{"compound": "rhombohedral Ba₄Se₃S", "space_group": "R3̄m, No. 166", "method": "r2SCAN+rVV10 and r2SCAN", "mean longitudinal polar phonon [meV]": 24}
{"compound": "monoclinic Ca₄O₃F₂", "space_group": "C2/m, No. 12", "method": "r²SCAN", "highest polar longitudinal frequency [cm-1]": 566}
{"compound": "orthorhombic InP₅", "space_group": "Pmc2₁, No. 26", "method": "r2SCAN+SOC", "remark": "The undoped crystal's own electrons and holes change the coefficient by 10 μV/K or more up to 10¹⁸ per cm³ at 600 K and up to 10¹⁹ at 900 K, and the second set's often at heavier doping and lower temperature too. Those values hang on the gap, and on giving electrons and holes the same relaxation time. r2SCAN usually makes a gap too narrow. HSE06 gives these bands a gap of 0.90 eV", "undoped Seebeck coefficient (c, 300 K) [μV/K]": -47, "undoped Seebeck coefficient (c, 600 K) [μV/K]": 1, "undoped Seebeck coefficient (c, 900 K) [μV/K]": 2}
{"compound": "Ca2GeSe3", "space_group": "Immm", "method": "HSE06+SOC", "undoped Seebeck coefficient with scattering by density of states (900 K) [μV/K]": -877}
{"compound": "orthorhombic rubidium zinc bromide (Rb₂ZnBr₄)", "space_group": "Pnma, No. 62", "method": "r2SCAN+rVV10", "energy above hull [meV/atom]": 0.0, "cohesive energy [eV/atom]": 2.95, "density [g/cm³]": 3.87}
{"compound": "monoclinic Ag₃Rh(PO₄)₂", "space_group": "C2/m, No. 12", "method": "r²SCAN", "remark": "has imaginary modes; without LO-TO splitting", "highest zone-center phonon frequency [cm⁻¹]": 1100}
{"compound": "monoclinic ScSbSe₃", "space_group": "P2₁/m, No. 11", "system": "T = 300 K", "method": "r2SCAN+rVV10", "median speed (heat carriers along the worst direction) [km/s]": 1.3, "median lifetime (heat carriers along the worst direction) [ps]": 110}
{"compound": "RbUO3", "space_group": "Pm-3m", "system": "at 300 K", "method": "r2SCAN+U", "frequency below which heat is carried in 100 nm grains (50%) [cm-1]": 120, "frequency below which heat is carried in 100 nm grains (90%) [cm-1]": 317}